Calculated properties

According to SevenNet-l3i5 (machine-learned potential), a neutral vacant O site in rutile GeO$_{2}$ (O-rich limit, 24-atom supercell) has a ΔE$_{f}$ of 4.23 eV.

According to r2SCAN+SOC, a neutral Cd vacancy (site 4 of 5) in Cd5S3SeTe (space group Cm) (30-atom cell, from the pure elements) (remark: doubtful: it includes the strain energy of another functional's geometry) has a ΔE$_{f}$ of 3.83 eV.

At the MACE-MPA-0 (machine-learned potential) level, a neutral N vacancy (next to 1 B) in AlBN2 (space group P3m1) (under -1% of biaxial strain in the (0001) plane, 36-atom cell, from the pure elements) shows a ΔE$_{f}$ of 3.90 eV.

At the PBE+D3(BJ) level, a neutral W-on-Mo antisite (site 1 of 3) in WMo3Se6Te2 (space group P3m1) (36-atom cell, from the pure elements) shows a ΔE$_{f}$ of 0.48 eV.

According to SevenNet-l3i5 (machine-learned potential), a neutral vacant O site (next to 1 Al and 2 Ga) in ordered In$_{0.5}$GaAl$_{0.5}$O$_{3}$ (space group Cm) (supercell size: 30 atoms, reference: pure elements) has a ΔE$_{f}$ of 5.07 eV.

According to PET-OMAD-S (machine-learned potential), a neutral vacant C site (site 2 of 3) in C$_{3}$HfN$_{3}$Ti$_{5}$ (space group Pm) (supercell size: 24 atoms, reference: pure elements) has a ΔE$_{f}$ of 1.50 eV.

At the MACE-MPA-0 (machine-learned potential) level, neutral Ge on the Ga site (site 1 of 2) in Ga$_{2}$GeMgN$_{4}$ (space group I-4) (supercell size: 40 atoms, reference: pure elements) shows a ΔE$_{f}$ of 0.99 eV.

According to PBE, a neutral vacant N site (site 2 of 3) in GaIn$_{2}$N$_{9}$Sc$_{6}$ (space group P-31m) (supercell size: 36 atoms, reference: pure elements) has a ΔE$_{f}$ of 3.69 eV.